We ran HSE06 on r²SCAN geometries on interstitial H (charge 0; as H on metal; nearest metals Zn at 1.7 Å, In at 2.1 Å, In at 2.7 Å, In at 3.1 Å and Ga at 3.3 Å) in InGaZnO4 with an amorphous structure (remark: not checked against measurements; a learned potential made the glass; the structure isn't a minimum in HSE06; this form is never the stable one in HSE06) and found that its standard deviation of the whole ESR pattern from In, Ga and H hyperfine splittings is 28.6 mT, its standard deviation of the whole ESR pattern from In, Ga and H hyperfine splittings (without the nucleus that adds most) is 19.1 mT and its participation ratio of the spin (as a share of a cell of about 170 atoms) is 0.035.